Ga3Sb3Zr10 (P-62m, #189), neutral Ga vacancy (V(Ga)), periodic cell with 32 atoms
functional: LDA
density of states within about 0.4 eV of the Fermi level: 0.766 states/eV per atom

delafossite CuInO2 (R-3m, #166), substitutional S impurity at the O site (S(O)), doped with 6.25% sulfur
functional: HSE06
lattice constant a: 3.342 Å
lattice constant c: 17.61 Å
mean distance from the doped site to its nearest neighbour: 2.004 Å
change in volume per atom: 3.517 %